Computed values

perovskite potassium trifluoromagnesate by optB86b-vdW -> computed least direct gap 7.59 eV
FeSi2 in Cmce by MS2 -> computed least direct gap 1.30 eV; vs experiment: smallest direct gap 0.87 eV (β, 77 K, optical measurements)